Q: What does RPBE//rev-vdW-DF2 give for an adlayer of NO on Mo/N-terminated β-Mo2N(001) (1.08 nm² cell) (remark: not checked against measurements)?
A: The mean adsorption energy per adsorbate (negative if bound) (0.9 per nm²) is -2.82 eV, the mean adsorption energy per adsorbate (negative if bound) (1.9 per nm²) is -2.79 eV, the mean adsorption energy per adsorbate (negative if bound) (2.8 per nm²) is -2.70 eV, the mean adsorption energy per adsorbate (negative if bound) (5.6 per nm²) is -2.26 eV, the mean adsorption energy per adsorbate (negative if bound) (10.2 per nm²) is -1.96 eV and the mean adsorption energy per adsorbate (negative if bound) (11.1 per nm²) is -1.96 eV.

Task: estimate the DFT-PBEsol result for a single Cu adatom on α-cristobalite SiO2(101) with 2.4 OSiMe3 and 2.4 OH per nm² (non-reacted adsorption configuration) (remark: the same calculation in r2SCAN+rVV10 missed its lab check; an atom lies within the surface).
Answer: binding energy against the free atom (positive if bound) 0.57 eV